Boltzmann equation in r2SCAN run on GdGaO3 (space group Pnma) (remark: without scattering by spins) finished: ratio of largest to smallest principal lattice thermal conductivity at 300 K from the phonon Boltzmann equation at the r²SCAN level = 1.21, 300 K lattice thermal conductivity (LTC) in the lowest-κ direction from r2SCAN Boltzmann transport calculations = 6.00 W/mK, average lattice thermal conductivity at 300 K (r2SCAN) = 6.83 W/mK